Simulation summary

compound & space group & case & method & result \\
\hline
TaMoS3Te & Pm & - & rVV10 & DOS within ~0.4 eV of E$_F$ 0.379 states/eV per atom \\
Au$_7$Pt & Fm-3m & neutral gold-on-platinum antisite, 32-site supercell & HSE12s & DOS within ~0.4 eV of E$_F$ 0.211 states/eV per atom \\
Zn$_2$PdLaSi & Imm2 & - & r²SCAN & DOS within ~0.4 eV of E$_F$ 0.476 states/eV per atom \\
Ta11Ru & C2/m & neutral Ta vacancy (site 4 of 5), 24-atom cell & mBEEF & DOS within ~0.4 eV of E$_F$ 1.081 states/eV per atom \\
zirconium ruthenium phosphide (ZrRuP) & P31m & - & r²SCAN & DOS within ~0.4 eV of E$_F$ 0.484 states/eV per atom \\
Cu$_5$Pd$_7$ & C2/m & - & vdW-DF-cx & DOS within ~0.4 eV of E$_F$ 1.043 states/eV per atom \\
Al$_3$Co$_4$Ti$_2$ & P-3m1 & substitutional silicon on the aluminum site (14-fold site), sublattice concentration 1/12 & HSE12 & DOS within ~0.4 eV of E$_F$ 0.211 states/eV per atom; spin polarisation near the Fermi level 54.16 %; net spin magnetization integrated over the cell 21.05 Bohr magnetons; maximum spin magnetic moment on a single atom 1.794 Bohr magnetons \\
GaPt$_3$Ba$_2$ & Pmm2 & neutral barium-site vacancy (next to 4 Ga and 8 Pt), 24-site supercell & LDA & DOS within ~0.4 eV of E$_F$ 0.509 states/eV per atom \\